Computed values

With MACE-MPA-0 (machine-learned potential), we obtain for ordered Mg0.5Cd0.25Zn0.25O (space group P3m1) a formation energy of -2.04 eV/atom.